- scandium niobium tin carbide ScNb<sub>3</sub>Sn<sub>2</sub>C<sub>2</sub> (space group P3m1): r²SCAN unscreened plasma energy of free electrons 4.22 eV, least unscreened plasma energy over polarisations 2.18 eV, lowest plasmon 17.54 eV, sunlight absorbed by an opaque piece 44 %, daylight through a 10 nm film 26 %, width of hyperbolic range 0.00 eV
- holmium copper tin sulfide Ho<sub>3</sub>CuSnS<sub>7</sub> (space group P6<sub>3</sub>): r²SCAN shifted to the HSE06 gap (remark: 4f levels left out) theoretical onset above band gap 0.24 eV, onset of direct absorption at 10 per μm 3.19 eV, direct absorption at 589 nm 0.00 per μm, efficiency of an ideal solar cell 0.5 μm thick by direct absorption 7.7 %
- Ag<sub>7</sub>Ga<sub>3</sub> intermetallic (space group C2/m): r²SCAN states at the Fermi level 0.31 per eV per atom
- Ti<sub>4</sub>GeC<sub>2</sub>Sb (space group P-6m2): r²SCAN volume 14.1 Å³ per atom
- praseodymium magnesium nickel hydride PrMgNi<sub>4</sub>H<sub>4</sub> (space group Pmn2<sub>1</sub>): r²SCAN elastic constant (C44) 59.8 GPa, elastic constant (C55) 58.4 GPa, elastic constant (C66) 41.8 GPa
- calcium ytterbium ruthenium oxide Ca<sub>2</sub>YbRuO<sub>6</sub> (space group P2<sub>1</sub>/c): r²SCAN energy of formation -2.64 eV per atom
- thallium barium neptunium sulfide TlBaNpS<sub>4</sub> (space group I4mm): r²SCAN+rVV10 net moment 0.00 μB per atom
- NbWIrPt (space group Pmmm): r²SCAN (remark: metallic, and in good metals electrons carry most of the heat) bulk over shear modulus 1.83, longitudinal sound speed 5.42 km/s, transverse sound speed 3.05 km/s, mean sound speed 3.39 km/s, Debye temperature 405 K, minimum lattice thermal conductivity 1.0 W/(m K)
- aluminum tantalum sulfide AlTa<sub>4</sub>S<sub>8</sub> (space group F-43m): r²SCAN reflectance (450 nm) 34 %, reflectance (550 nm) 30 %, reflectance (633 nm) 28 %, reflectance (650 nm) 29 %
- PdSi<sub>3</sub>As<sub>2</sub> (space group P1): r²SCAN electrons per atom (filled shells, As 4p) 3.5, band centre from the Fermi level (filled shells, As 4p) -3.85 eV
- cesium beryllium plutonium selenide CsBePuSe<sub>3</sub> (space group P2<sub>1</sub>/m): r²SCAN+rVV10 shifted to the HSE06 gap theoretical onset above band gap 0.01 eV, onset of direct absorption at 10 per μm 2.35 eV, direct absorption at 589 nm 0.00 per μm, efficiency of an ideal solar cell 0.5 μm thick by direct absorption 17.9 %
- Sc<sub>4</sub>ZrIn<sub>2</sub> intermetallic (space group P-1): r²SCAN largest spin moment within a sphere 0.25 μB
- KAgCO3 (space group Pcca): r²SCAN nearest neighbours (C–O) 1.27 Å, nearest neighbours (Ag–O) 2.09 Å, nearest neighbours (K–O) 2.68 Å
- La<sub>3</sub>PtCu<sub>3</sub> intermetallic (space group Imm2): r²SCAN electrons per atom (filled shells, Cu 3d) 9.7, band centre from the Fermi level (filled shells, Cu 3d) -3.13 eV
- Eu2Sc2Sn2O (space group I4/mmm): r²SCAN interband ε2 (0.5 eV) 31, interband ε2 (0.75 eV) 19, interband ε2 (1 eV) 15, interband ε2 (1.25 eV) 15, interband ε2 (1.5 eV) 14, interband ε2 (2 eV) 12
- C<sub>15</sub>H<sub>13</sub>IN<sub>2</sub>OS (space group P-1): r²SCAN+rVV10 electron density of states mass 4.7 m_e, effective density of conduction states at 300 K 2.5e+20 per cm³, distance to the next conduction band 0.09 eV, hole mass 7.0 m_e, hole density of states mass 6.4 m_e, effective density of valence states at 300 K 4.1e+20 per cm³